CdVO3 [Pnma] was studied in r2SCAN, where its shear modulus equals 34 GPa and its Young modulus equals 92 GPa.

Ta2Te3 [C2/m] was studied in r²SCAN+D3, where its shear modulus equals 27 GPa and its Young modulus equals 67 GPa.

Within PBEsol, Ba3PdCd3 [Imm2] is found to have a shear modulus of 10 GPa and a Young modulus of 27 GPa.

Within r2SCAN, La15Ni8O32 [Cm] is found to have a shear modulus of 71 GPa and a Young modulus of 183 GPa.

Ca2TmCu6Ge6 [Fmmm] was studied in r2SCAN, where its shear modulus equals 50 GPa and its Young modulus equals 128 GPa.

Within r2SCAN, Ti3Nb3Sn2 [R32] is found to have a shear modulus of 38 GPa and a Young modulus of 104 GPa.

Within r2SCAN, Mg2HgTe3 [Cc] is found to have a shear modulus of 14 GPa and a Young modulus of 36 GPa.

Within r2SCAN, spinel Ni3O4 is found to have a shear modulus of 64 GPa and a Young modulus of 175 GPa.

Within PBEsol, LiBC4N4 [P-43m] is found to have a shear modulus of 6 GPa and a Young modulus of 16 GPa.

Ca3SnSe4 [Pmmm] was studied in r²SCAN+rVV10, where its shear modulus equals 34 GPa and its Young modulus equals 83 GPa.

Pb4Sb2Te7 [R-3m] was studied in r²SCAN+rVV10, where its shear modulus equals 23 GPa and its Young modulus equals 57 GPa.

Tl2ZnSiTe4 [I-42m] was studied in r2SCAN, where its shear modulus equals 13 GPa and its Young modulus equals 34 GPa.